Calculated properties

1. Bi2Se2Te, isolated sheet: r2SCAN+D4 (remark: doubtful) E_vac − E_CBM 4.4 eV
2. cadmium metagermanate (CdGeO3) [No. 15], (001) surface plane, film thickness 7.9 Å: mBEEF E_vac − E_CBM 5.4 eV
3. (110) CsRbTe3 surface [No. 36], film thickness 6.8 Å: r2SCAN E_vac − E_CBM 2.6 eV
4. (100) Sr2HfS4 surface [No. 55], film thickness 14.6 Å: optPBE-vdW E_vac − E_CBM 3.9 eV
5. (110) cubic magnesium germanide surface, film thickness 6.7 Å: HISS E_vac − E_CBM 4.0 eV
6. InAl2P2As, slab model of the (100) surface, around 8 Å in thickness, indices relative to the ordered structure's axes, outermost As exchanged for N: r2SCAN E_vac − E_CBM 4.6 eV
7. (100) ordered SrS0.2Se0.8 surface [No. 139], film thickness 4.4 Å: rMS-RPBEl E_vac − E_CBM 1.6 eV
8. (010) ordered Ge0.5Si0.5O2 surface [No. 65], film thickness 6.1 Å: LDA E_vac − E_CBM 5.6 eV
9. As2SSe2 [No. 166], isolated sheet, 1L: PBEsol+D3(BJ) E_vac − E_CBM 4.4 eV
10. CaPb2Te3, (010) film, about 10 Å thick, with Sr for the outermost Ca: r2SCAN E_vac − E_CBM 3.2 eV
11. (010) InGa4NAs4 surface [No. 8], film thickness 7.8 Å: vdW-DF3-opt1 E_vac − E_CBM 4.2 eV
12. Cd4ZnSe2Te3 [R3m], (11-20) surface, 8.8 Å film: HSE06 E_vac − E_CBM 3.8 eV
13. ordered MoS0.5Te1.5 [No. 12], isolated sheet, N = 3 layers: HISS+SOC (remark: doubtful) E_vac − E_CBM 4.3 eV
14. CdSn2O2Br2 [No. 12], isolated sheet, 1L: r2SCAN+rVV10 E_vac − E_CBM 3.3 eV
15. (100) CsGdTe4 surface [No. 125], film thickness 6.8 Å: PBEsol+U+SOC E_vac − E_CBM 3.9 eV
16. GeSi3 [P-4m2], (100) surface, 9.7 Å film, hydrogen-capped: PBEsol E_vac − E_CBM 3.7 eV
17. (11-20) Rb2YScS4 surface [No. 164], film thickness 9.8 Å: r2SCAN+D3(BJ)-ATM E_vac − E_CBM 2.3 eV
18. RbNaTlBi [R3m], (11-20) surface, 10.6 Å film: SCAN E_vac − E_CBM 2.4 eV
19. Bi2Sb4SeTe8, neutral antisite Se on the Sb sublattice (Se_Sb) (site 3 of 4) in a sheet, supercell size: 30 atoms: HISS (remark: doubtful) E_vac − E_CBM 5.3 eV
20. (010) Ag2HgSiSe3Te surface [No. 8], film thickness 16.7 Å: r2SCAN E_vac − E_CBM 4.8 eV
21. MgZn4Se4Te [Imm2], (010) surface, 4.1 Å film: HSE06 E_vac − E_CBM 3.1 eV
22. (010) CsK2Cl3 surface [No. 71], film thickness 13.1 Å: PBEsol E_vac − E_CBM 1.2 eV
23. (11-20) Ba2AuP surface [No. 160], film thickness 9.1 Å: HISS+SOC E_vac − E_CBM 1.9 eV
24. cotunnite (PbCl2) [Pnma], (110) surface, 7.2 Å film: HSE06 E_vac − E_CBM 2.8 eV
25. AlSiTe [No. 166], isolated sheet, 1L: rVV10 E_vac − E_CBM 3.5 eV
26. FeWO4Cl [No. 129], isolated sheet, N = 2 layers: vdW-DF-cx (remark: not the ground state) E_vac − E_CBM 6.6 eV
27. (100) CaAg2GeS4 surface [No. 23], film thickness 6.8 Å: PBEsol E_vac − E_CBM 4.3 eV
28. (010) Y2CoMnO6 surface [No. 14], film thickness 5.6 Å: HSE06 E_vac − E_CBM 4.3 eV
29. (11-20) LuTlPo2 surface [No. 166], film thickness 13.2 Å: EV93 E_vac − E_CBM 2.8 eV
30. InAlS3, P at the S position (P_S) (site 1 of 3) in a sheet, 1 of 24 replaced: PBEsol (remark: doubtful) E_vac − E_CBM 5.7 eV
31. PbSO3 [P21/m], (010) surface, 8.0 Å film: PBEsol E_vac − E_CBM 3.5 eV
32. (100) ScTiTaO6 surface [No. 102], film thickness 9.4 Å: LDA+U E_vac − E_CBM 4.8 eV